DFT results

When As2Mg6Mn [P3] is calculated with MACE-MPA-0 (machine-learned potential), the volume is 20.5 Å³ per atom.
When RbTlZn2P2 [P-3m1] is calculated with DFT-PBEsol, the volume is 24.1 Å³ per atom.
We ran DFT-PBEsol on Co3Fe12Ni [Pm-3m] and found that its volume is 11.0 Å³ per atom.
When ordered InP0.875As0.125 [Fmm2] is calculated with DFT-r2SCAN, the volume is 26.1 Å³ per atom.